Simulation summary

[HSE06 hybrid DFT] CdSnTe2 (P4/mmm, tetragonal) (remark: doubtful: it includes the strain energy of another functional's geometry): formation energy referenced to the Fm-3m phases of SnTe and CdTe = -6.005 meV atom⁻¹